Computed values

Within r2SCAN+SOC, a (110) slab of ZrPtIn (No. 216) (4.5 Å thick layer) is found to have a density of states within about 0.2 eV of the Fermi level of 1.140 states/eV per atom.
Within v2-sregTM, a neutral antimony vacancy defect in AuSb (No. 225) (simulation box of 32 atoms) is found to have a density of states within about 0.4 eV of the Fermi level of 0.491 states/eV per atom.